## monoclinic HfO2 in P21/c, Sc on Hf's site next to Sc on Hf's site, charge -1, spin 1/2, about C1 symmetry, nucleus: O with 3 Hf at 2.04 to 2.18 Å, 2.71 Å from the atom with the most spin
r2SCAN on HSE06 geometries results
remark: this charge is never the stable one; the sign means little, as η is near 1
eQV_zz/h at the ¹⁷O nucleus: 1.33 MHz